DFT results

| Formula | Case | Theory | Remark | Result |
|---|---|---|---|---|
| cubic yttrium oxide | Ni atom occupying an Y lattice site ($\mathrm{Ni_{Y}}$), charge +1, on the Y site with 6 O at 2.28 Å, atom: Y with 6 O at 2.22 to 2.33 Å, 4.0 Å from the defect | HSE06 ΔSCF on r2SCAN geometries | such values missed their lab check, which had only other elements | core-level Y 3d binding-energy shift (relative to the same site in the perfect crystal) 0.31 eV; core-level Y 3d binding-energy shift (relative to the mean over Y's sites in the perfect crystal) 0.28 eV |
| hexagonal lanthanum oxide | Y-Zr pair ($\mathrm{Y_{La}}$–$\mathrm{Zr_{La}}$), charge -1, atom: Y with 6 O at 2.21 to 2.45 Å, part of the defect | r2SCAN ΔSCF | such values missed their lab check, which had only other elements | core-level Y 3d binding-energy shift (relative to Y on La's site at charge 0) -0.53 eV; initial-state part of the Y 3d shift (relative to Y on La's site at charge 0) -0.40 eV; final-state (screening) part of the Y 3d shift (relative to Y on La's site at charge 0) -0.13 eV |
| quartz-type germanium dioxide | Y-vacancy pair ($\mathrm{Y_{Ge}}$–$\mathrm{V_{O}}$), charge +1, atom: Y with 4 O at 2.05 to 2.94 Å, part of the defect | r2SCAN ΔSCF | such values missed their lab check, which had only other elements | core-level Y 3d binding-energy shift (relative to Y on Ge's site at charge -1) 2.41 eV; initial-state part of the Y 3d shift (relative to Y on Ge's site at charge -1) 2.48 eV; final-state (screening) part of the Y 3d shift (relative to Y on Ge's site at charge -1) -0.07 eV |
| wurtzite aluminum nitride | Ga-Y pair ($\mathrm{Ga_{Al}}$–$\mathrm{Y_{Al}}$), charge 0, atom: Y with 5 N at 2.16 to 2.92 Å, part of the defect | r2SCAN ΔSCF | such values missed their lab check, which had only other elements | core-level Y 3d binding-energy shift (relative to Y on Al's site at charge 0) -0.04 eV; initial-state part of the Y 3d shift (relative to Y on Al's site at charge 0) -0.04 eV; final-state (screening) part of the Y 3d shift (relative to Y on Al's site at charge 0) 0.00 eV |
| m-hafnium oxide | Lu-Y pair ($\mathrm{Lu_{Hf}}$–$\mathrm{Y_{Hf}}$), charge 0, atom: Y with 7 O at 2.16 to 3.02 Å, part of the defect | r2SCAN ΔSCF | such values missed their lab check, which had only other elements | core-level Y 3d binding-energy shift (relative to Y on Hf's site at charge -1) 0.53 eV; initial-state part of the Y 3d shift (relative to Y on Hf's site at charge -1) 0.56 eV; final-state (screening) part of the Y 3d shift (relative to Y on Hf's site at charge -1) -0.03 eV |